| Compound | System | Method | Result |
|---|---|---|---|
| zinc-blende boron nitride | Ta hopping between interstitial positions, charge state +2, unpaired electrons: 1 | r2SCAN meta-GGA | 3D migration barrier 2.36 eV |
| wurtzite beryllium oxide | Cu hopping between interstitial positions, charge state +1 | HSE06 hybrid DFT | migration barrier within the (0 0 1) plane 0.39 eV |